DFT results

Cs2V2Br5Cl [Amm2] / HISS (remark: not the ground state) / maximum local spin moment: 2.668 μB
beryllium cadmium telluride (Be4CdTe5) [I-4m2, tetragonal] / HSE06 hybrid DFT / theoretical band gap Eg: 2.48 eV
InSbSe2 [P4/mmm, tetragonal] / DFT (PBEsol) / C44: 8.68 GPa / VRH Poisson's ratio: 0.364 / isotropic aggregate VP: 3.642 km s⁻¹ / vt (polycrystal): 1.684 km s⁻¹ / Debye temperature from elastic constants: 192.4 K
FeCo4Ni intermetallic [P3m1, trigonal] / TASK / total magnetic moment per atom: 1.81 μB per atom
BaSb2Te4 [R-3m, rhombohedral] / optB86b-vdW (remark: doubtful: the gap is so narrow that the bands may be inverted) / hole conductivity effective mass (directional harmonic mean): 0.161 m0
η-AuSn4 [Ccce, orthorhombic], +1.6% axial strain in the [001] direction / r2SCAN meta-GGA / d_max from Au to its first coordination shell: 2.911 angstrom / mean transverse strain ε_trans: -0.457 %
Ir, (111) plane strained biaxially by +1.6% / DFT (PBEsol) / phonon resistivity ρph perpendicular to c at T = 300 K: 4.955 μΩ·cm / phonon-limited resistivity along the c axis at 300 K: 5.043 μΩ·cm / electron-phonon coupling parameter: 0.434 / electron mean free path (EMFP) at 300 K: 8.049 nm; vs expt.: unstrained Ir (Fm-3m): electron–phonon coupling constant 0.33 (by McMillan's formula, from Tc and Debye temperature, assuming mu* = 0.13); unstrained Ir (fcc, Fm-3m): resistivity 5.1 μΩ cm (293 K), resistivity 4.7 μΩ cm
rubidium tin phosphide (Rb4SnP2) [R-3m, rhombohedral] / HSE06 hybrid DFT / cell volume per atom: 41.9 A^3/atom